Computed values

Within a photovoltaic cell's simulation (drift-diffusion from r2SCAN+rVV10 and HSE06, with an input set by hand), Rb7K2Pt2C4I5 (C2/m) (light: sun, lifetime: 1, gap: HSE06, bands: semilocal, hole mobility: 1) (remark: with an input set by hand) is found to have a cell efficiency in sunlight of 16.6 %, an open-circuit voltage in sunlight of 0.83 V, a short-circuit current per watt in sunlight of 261 mA/W and a fill factor in sunlight of 76 %. Ga6AlAs7 (I-4m2) was studied in a photovoltaic cell's simulation (drift-diffusion, with HSE06's gap and AMSET on r2SCAN's bands), where its cell efficiency in sunlight equals 19.7 %, its fill factor in sunlight equals 79 %, its short-circuit current per watt in sunlight equals 303 mA/W and its open-circuit voltage in sunlight equals 0.82 V. Within a photovoltaic cell's simulation (drift-diffusion, with HSE06's gap and AMSET on r2SCAN's bands), LiMg2BiTe (R3m) (light: sun, lifetime: 1, gap: HSE06, bands: semilocal) is found to have a cell efficiency in sunlight of 10.5 %, an open-circuit voltage in sunlight of 0.38 V, a short-circuit current per watt in sunlight of 417 mA/W and a fill factor in sunlight of 66 %.